Computed values

Task: estimate the DFT-r2SCAN result for Ba6AlBiSb (P-6).
Answer: calculated density 4.978 g/cm3, mean nearest-neighbor separation 3.607 Å, cell length a 9.204 Å, c lattice constant 5.372 Å and ⟨d⟩ from the Al site to its 9 NNs 3.666 Å

Task: estimate the r2SCAN+rVV10 result for ZrIn₂Cl₆ (P3̄m1, #164).
Answer: calculated density 3.652 g/cm3, mean nearest-neighbor separation 2.642 Å, cell length a 7.011 Å, c lattice constant 5.698 Å and ⟨d⟩ from the Zr site to its 6 NNs 2.467 Å

Q: What does DFT-PBEsol give for SnNi₃Pt₄ (I4/mmm, #139) (ferromagnetic (110) planes stacked antiferromagnetically)?
A: The calculated density is 16.11 g/cm3 and the mean nearest-neighbor separation is 2.628 Å.

Q: What does DFT-r2SCAN give for Pd₂IrTi₃Ge₂Si (Amm2, #38)?
A: The calculated density is 8.796 g/cm3, the mean nearest-neighbor separation is 2.535 Å, the cell length a is 3.700 Å, the cell length b is 11.37 Å, the c lattice constant is 6.478 Å and the ⟨d⟩ from the Ir site to its 4 NNs is 2.464 Å.